Simulation summary

crystal; space group; system; theory; remark; result
Sr2CuSi2O7; P-421m, tetragonal; point defect La_Sr, site fraction 1/8; r2SCAN+D3(BJ); -; "net spin moment of the cell 3 μB; largest spin moment on one atom 0.593 μB"
Cs3MnF7; P4/mbm, tetragonal; point defect K_Cs (10-fold site), site fraction 1/12; PBEsol+U; -; "net spin moment of the cell 12 μB; largest spin moment on one atom 2.869 μB"
TiGaF6; R-3, rhombohedral; neutral point defect Vac_Ti, periodic cell with 32 atoms; DFT (PBEsol); -; "net spin moment of the cell 0.000 μB; largest spin moment on one atom 0.000 μB"
YScTa2O8; P2, monoclinic; neutral point defect H_i, periodic cell with 24 atoms; r2SCAN meta-GGA; -; "net spin moment of the cell 1 μB; largest spin moment on one atom 0.329 μB"
InAlAsSb; P3m1, trigonal; neutral point defect Al_As, periodic cell with 36 atoms; DFT-LDA; doubtful; "net spin moment of the cell 0.241 μB; largest spin moment on one atom 0.056 μB"
alpha-Cu3V2O8; P-1; Cl substituting for O (site 2 of 4), 1 in 16; DFT (PBEsol); doubtful; net spin moment of the cell 1.012 μB
cubic double perovskite Sr2AlNbO6; -; point defect Fe_Nb, site fraction 1/4; DFT (PBEsol); -; "net spin moment of the cell 3 μB; largest spin moment on one atom 2.204 μB"
K4CdBi2; R-3m, rhombohedral; neutral point defect Vac_Bi, periodic cell with 28 atoms; r2SCAN+D4; doubtful; "net spin moment of the cell 0.129 μB; largest spin moment on one atom 0.004 μB"
CsNbP2O8; C2/m, monoclinic; point defect N_O (site 1 of 3), site fraction 1/24; DFT (PBEsol); -; "net spin moment of the cell 1 μB; largest spin moment on one atom 0.403 μB"
chalcopyrite ZnSiAs2; I-42d; Ir substituting for Si, 1 in 8; BEEF-vdW; doubtful: the moment doesn't fit the electron count, so bands are partly filled on this k-mesh; "net spin moment of the cell 0.776 μB; largest spin moment on one atom 0.288 μB"
macedonite (PbTiO3); -; point defect C_O (1-fold site), site fraction 1/18; DFT-LDA; -; "net spin moment of the cell 2 μB; largest spin moment on one atom 1.216 μB"
InSnBr3; R3c; Mn substituting for In, 1 in 6; DFT (PBEsol); doubtful: the moment doesn't fit the electron count, so bands are partly filled on this k-mesh; "net spin moment of the cell 4.575 μB; largest spin moment on one atom 4.380 μB"
Rb2SrCaAs2; P-4m2, tetragonal; point defect Si_As, site fraction 1/8; DFT (PBEsol); -; net spin moment of the cell 1 μB
EuCuSb; P63/mmc, hexagonal; neutral point defect Sb_Cu, periodic cell with 24 atoms; DFT (PBEsol); -; "net spin moment of the cell 55.91 μB; largest spin moment on one atom 6.834 μB"
BaWN3; P1; C substituting for N (site 6 of 6), 16.7% C; r2SCAN+D3(BJ); -; "net spin moment of the cell 1 μB; largest spin moment on one atom 0.124 μB"
Fe13Co3; P4/mmm, tetragonal; neutral point defect Vac_Fe (site 1 of 4), periodic cell with 32 atoms; DFT (PBEsol); doubtful; net spin moment of the cell 69.48 μB
ordered Mg0.75Zn0.25O; C2/c, monoclinic; point defect Li_Mg (site 2 of 2), site fraction 1/12; DFT (PBEsol); doubtful; "net spin moment of the cell 0.195 μB; largest spin moment on one atom 0.034 μB"
Na2AgTlF6; R3, rhombohedral; neutral point defect Vac_Tl, periodic cell with 40 atoms; r2SCAN meta-GGA; -; "net spin moment of the cell 3 μB; largest spin moment on one atom 0.558 μB"
Ba2Lu2O5; Ima2; N substituting for O (site 1 of 3), 1 in 20; WC; -; "net spin moment of the cell 0.989 μB; largest spin moment on one atom 0.721 μB"
MnZnCr4S8; I-4m2; Sn substituting for Cr, 1 in 8; r2SCAN-L; doubtful: the moment doesn't fit the electron count, so bands are partly filled on this k-mesh; "net spin moment of the cell 10.1 μB; largest spin moment on one atom 4.203 μB"
CaTlTeI; -; point defect S_I in a sheet, site fraction 1/9; DFT-LDA; -; "net spin moment of the cell 1 μB; largest spin moment on one atom 0.463 μB"
KNaLaNbO5; P4/nmm; Sn substituting for Nb, 1 in 4; DFT (PBEsol); -; "net spin moment of the cell 1 μB; largest spin moment on one atom 0.094 μB"
spinel CdCr2S4; Fd-3m; P substituting for S, 6.25% P; r2SCAN meta-GGA; -; "net spin moment of the cell 23 μB; largest spin moment on one atom 3.066 μB"
SrSe2; C2/c, monoclinic; point defect P_Se, site fraction 1/16; DFT (PBEsol); -; "net spin moment of the cell 1 μB; largest spin moment on one atom 0.277 μB"